Task: estimate the PBE result for a neutral phosphorus vacancy defect (VP) in In₂GaPAs₂ (P3m1) (24-atom cell) (remark: doubtful).
Answer: total spin moment ms of the cell 0.311 μ_B and largest single-site spin moment (m_max) 0.027 μ_B